First-principles data

polar orthorhombic hafnium dioxide [No. 29], V_O-V_O pair, in its lowest form at each charge
functional: DD-r2SCAN
remark: the pair may not be bound; a doubtful electronic state; not checked against measurements
lowest principal value of the elastic dipole (positive if it expands the crystal) (charge +2, Fermi level at the valence band top): -2.9 eV
middle principal value of the elastic dipole (positive if it expands the crystal) (charge +2, Fermi level at the valence band top): -1.5 eV
highest principal value of the elastic dipole (positive if it expands the crystal) (charge +2, Fermi level at the valence band top): 1.2 eV

bixbyite indium sesquioxide [No. 206], point defect Zn_In, in its lowest form at each charge
functional: DD-r2SCAN
remark: not checked against measurements
lowest principal value of the elastic dipole (positive if it expands the crystal) (charge -1, Fermi level at the valence band top): -4.2 eV
middle principal value of the elastic dipole (positive if it expands the crystal) (charge -1, Fermi level at the valence band top): -4.2 eV
highest principal value of the elastic dipole (positive if it expands the crystal) (charge -1, Fermi level at the valence band top): -3.0 eV

amorphous indium gallium zinc oxide with an atomic ratio of In:Ga:Zn = 1:3:6, O atom (bonded to 3 Ga and 1 Zn; to 2 Ga and 1 Zn without the defect; 2.95 Å from the defect) at an O vacancy (charge 0; the missing O was bonded to 1 Ga and 3 Zn; nearest metals Zn at 1.5 Å, Zn at 1.6 Å, Zn at 1.9 Å, Ga at 2.6 Å and Zn at 3.1 Å)
functional: LAK on r2SCAN geometries
remark: such values missed their lab check; a learned potential made the glass; includes a lasting rearrangement of the glass
quadrupole coupling C_Q of ¹⁷O: -3.62 MHz

the gas-phase dissociation Cu(OtBu) → Cu + OtBu
functional: ωB97M-V//ωB97X-D3(BJ)
remark: not checked against measurements
bond dissociation energy at 0 K: 2.65 eV

As-doped Si3Ge (P-4m2, 0.694% of Si sites substituted, 2.5×10²⁰ cm⁻³), ordered alloy, periodic array of neutral dopants, site beside 2 Si and 2 Ge, at the undoped r2SCAN lattice, site symmetry mm2
functional: r2SCAN
remark: not checked against measurements; another form is close in energy, and other methods may prefer it
mean nearest-neighbor distance of As: 2.457 Å
shortest nearest-neighbor distance of As: 2.427 Å
longest nearest-neighbor distance of As: 2.486 Å
displacement of As from the lattice site: 0.00 Å
mean nearest-neighbor distance of the replaced atom in the undoped host: 2.379 Å

polar orthorhombic (Pca21) ZrO2 with Mg on 3.12% of the cation sites and compensating vacancies on 1.56% of the O sites, clamped to the polar phase's (111) plane at 0% biaxial strain, in its own lowest orientation, one quasi-random Zr31MgO63 cell
functional: r2SCAN+rVV10
mean Bader charge of Mg: 1.77 e
mean Bader charge of Zr: 2.69 e
mean Bader charge of O: -1.35 e

gaseous GeCl4(NH3)⁺, doublet, in loosely held pieces, cation of: amminetetrachlorogermanium
functional: ωB97X-D3(BJ)
remark: DFT may falsely share the charge between the ion's pieces
zero-point energy: 1.163 eV

the gas-phase reaction SiCl3(CH2CH2CH3) + cyclo[NHSiH2NHSiH2] → SiCl2(CH2CH2CH3)(NHSiH2NHSiH2Cl), second reactant: a molecular model of a silazane ring of two Si; surface modeled: silicon nitride
functional: ωB97X-D3(BJ)
remark: a structure keeps a stray imaginary mode
Si-N distance (reacting bond in the second reactant): 1.73 Å
Si-N Mayer bond order (reacting bond in the second reactant): 1.05
Hirshfeld charge on the Si at the reaction site in the second reactant: 0.42 e

the reaction cyclo[C(CCH2)CHCHCHCH]* → cyclo[C(CCH2)CCHCHCH]* + H* on Ru/Si-terminated CsCl-type RuSi(110)
functional: rev-vdW-DF2
remark: the barrier may be too low, as DFT didn't follow the whole path
C-H distance in the transition state (breaking bond): 1.67 Å
magnitude of the transition state's imaginary frequency (rigid slab): 647 cm-1
net Bader charge on the adsorbate in the transition state: -1.42 e
zero-point correction to the forward barrier: -0.16 eV

vapor-phase conversion of Mo(CO)5 into Mo(SiH2Cl)Cl(CO)5 via SiH2Cl2 oxidative addition
functional: PBE0-D3(BJ)//ωB97X-D3(BJ)
remark: the same calculation in ωB97M-V missed its lab check on activation energies
activation enthalpy at 298 K (from separated reactants, singlet path): 10.0 kJ/mol

O vacancy with added H near the amorphous Al2O3/amorphous InGaZnO4 interface, 2.4 Å into the amorphous InGaZnO4 from interface 1
functional: TASK
remark: one site in one model; one charge is only metastable; the passivant doesn't stay bonded at the defect; a nearby site is lower; a lower state of another sort isn't counted; includes a wider rearrangement of the stack; its depth differs with its charge; the same calculation in HSE06 missed its lab check
transition level above valence band of amorphous InGaZnO4 (+3/+2): 3.63 eV

thin Rh2O3 layer, melted and quenched, on top of an fcc-Rh(110) surface, layer of 45 atoms per nm², mean of 2 samples, 123 Å² surface cell
functional: PBEsol + Boltzmann transport
remark: the same calculation in r2SCAN missed its lab check; a learned potential made the layer
diffuseness 1 - p of electron scattering (share of drift momentum lost, 0 if specular): 0.885
added resistivity times thickness per surface of a thick film (averaged over current directions): 5.31 μΩ cm nm
added resistivity times thickness per surface of a thick film (current along [1-10]): 4.17 μΩ cm nm
added resistivity times thickness per surface of a thick film (current along [001]): 6.44 μΩ cm nm